trigonal ordered Mg0.25Zn0.75O (P3m1), -2.4% equibiaxial strain in (0001); SevenNet-0 (machine-learned potential); volume per atom: 12.0 Å³/atom
GeSi9 (R3m); r2SCAN+rVV10; conduction-band effective mass: 0.27 m_e
trigonal Ag2CuAl intermetallic (P3m1); DFT-PBEsol; volume per atom: 15.0 Å³/atom
cubic BaSrTiZrO6 (F-43m), -2.4% equibiaxial strain in (001); DFT-PBE (remark: doubtful); orientationally averaged effective hole mass (harmonic average): 1.207 m_e